Within PBEsol, TcRhGa2 intermetallic [No. 225] is found to have a square-wire resistivity ρ (w = 8 nm, T = 300 K) of 30.5 μΩ cm.
RhIrAl2 [Fm-3m] was studied in PBEsol, where its square-wire resistivity ρ (w = 8 nm, T = 300 K) equals 37.0 μΩ cm.
Nb2MoOs intermetallic [No. 225] was studied in PBEsol, where its square-wire resistivity ρ (w = 8 nm, T = 300 K) equals 27.6 μΩ cm.
Within PBEsol, strontium aluminum silicide (Sr3Al2Si2) [No. 71] is found to have a square-wire resistivity ρ (w = 8 nm, T = 300 K) of 38.9 μΩ cm.
Within PBEsol, Ca3Cd4 intermetallic [No. 139] is found to have a square-wire resistivity ρ (w = 8 nm, T = 300 K) of 21.7 μΩ cm.
Within PBEsol, scandium aluminum germanide (ScAlGe) [No. 139] is found to have a square-wire resistivity ρ (w = 8 nm, T = 300 K) of 43.8 μΩ cm.
LiPt2 intermetallic [No. 227] was studied in PBEsol, where its square-wire resistivity ρ (w = 8 nm, T = 300 K) equals 32.7 μΩ cm.
Within PBEsol, Pd4Be3 intermetallic [No. 123] is found to have a square-wire resistivity ρ (w = 8 nm, T = 300 K) of 20.9 μΩ cm.
Within PBEsol, CaCu intermetallic [No. 63] is found to have a square-wire resistivity ρ (w = 8 nm, T = 300 K) of 12.3 μΩ cm.
Within PBEsol, tin arsenide (Sn4As3) [No. 166] is found to have a square-wire resistivity ρ (w = 8 nm, T = 300 K) of 29.3 μΩ cm.
WGeSi [P4/nmm] was studied in PBEsol, where its square-wire resistivity ρ (w = 8 nm, T = 300 K) equals 30.0 μΩ cm.
Within PBEsol, RhAuZn2 intermetallic [No. 123] is found to have a square-wire resistivity ρ (w = 8 nm, T = 300 K) of 23.4 μΩ cm.
Within PBEsol, LiAg6In intermetallic [No. 225] is found to have a square-wire resistivity ρ (w = 8 nm, T = 300 K) of 18.6 μΩ cm.
Within PBEsol, La2CF [P-3m1] is found to have a square-wire resistivity ρ (w = 8 nm, T = 300 K) of 127.5 μΩ cm.
sodium silver antimonide (NaAg2Sb) [No. 63] was studied in PBEsol, where its square-wire resistivity ρ (w = 8 nm, T = 300 K) equals 28.0 μΩ cm.
LaCd2Al2 intermetallic [No. 139] was studied in PBEsol, where its square-wire resistivity ρ (w = 8 nm, T = 300 K) equals 42.9 μΩ cm.
thorium tin selenide (ThSnSe) [No. 129] was studied in PBEsol, where its square-wire resistivity ρ (w = 8 nm, T = 300 K) equals 31.6 μΩ cm.
lanthanum scandium bismuth telluride (La2ScBi3Te2) [No. 139] was studied in PBEsol, where its square-wire resistivity ρ (w = 8 nm, T = 300 K) equals 37.6 μΩ cm.
Within PBEsol, barium ruthenium iridium arsenide (BaRuIrAs2) [No. 119] is found to have a square-wire resistivity ρ (w = 8 nm, T = 300 K) of 62.6 μΩ cm.
Pt2HgZn intermetallic [No. 123] was studied in PBEsol, where its square-wire resistivity ρ (w = 8 nm, T = 300 K) equals 15.2 μΩ cm.
Within PBEsol, ThIn3 [Pm-3m] is found to have a square-wire resistivity ρ (w = 8 nm, T = 300 K) of 21.0 μΩ cm.
Within PBEsol, lithium nickel silicide (Li3Ni2Si2) [No. 166] is found to have a square-wire resistivity ρ (w = 8 nm, T = 300 K) of 17.2 μΩ cm.
Within PBEsol, zirconium nitride (Zr3N) [No. 182] is found to have a square-wire resistivity ρ (w = 8 nm, T = 300 K) of 66.4 μΩ cm.
lithium thorium antimonide (LiThSb) [No. 139] was studied in PBEsol, where its square-wire resistivity ρ (w = 8 nm, T = 300 K) equals 59.8 μΩ cm.
Within PBEsol, potassium platinum phosphide (KPtP) [No. 198] is found to have a square-wire resistivity ρ (w = 8 nm, T = 300 K) of 64.6 μΩ cm.
Mg2Zr2C [P-3m1] was studied in PBEsol, where its square-wire resistivity ρ (w = 8 nm, T = 300 K) equals 35.2 μΩ cm.
Within PBEsol, thorium germanide (ThGe2) [No. 65] is found to have a square-wire resistivity ρ (w = 8 nm, T = 300 K) of 48.0 μΩ cm.
Within PBEsol, C15 MgZn2 [Fd-3m] is found to have a square-wire resistivity ρ (w = 8 nm, T = 300 K) of 26.9 μΩ cm.
LaIn2Sn intermetallic [No. 123] was studied in PBEsol, where its square-wire resistivity ρ (w = 8 nm, T = 300 K) equals 26.1 μΩ cm.
Within PBEsol, PtCd2 intermetallic [No. 123] is found to have a square-wire resistivity ρ (w = 8 nm, T = 300 K) of 16.5 μΩ cm.
Within PBEsol, Ba3Ir4Ge4 [I-43m] is found to have a square-wire resistivity ρ (w = 8 nm, T = 300 K) of 97.2 μΩ cm.
Within PBEsol, Hf3Zr4Zn [P-6m2] is found to have a square-wire resistivity ρ (w = 8 nm, T = 300 K) of 155.4 μΩ cm.